Calculated properties

TaNbO2I4 (Cm) / r2SCAN+D3(BJ) (remark: doubtful: the cell and its end members may not have kept one structure) / formation energy referenced to the C2/m phases of TaOI2 and NbOI2 -1.797 meV/atom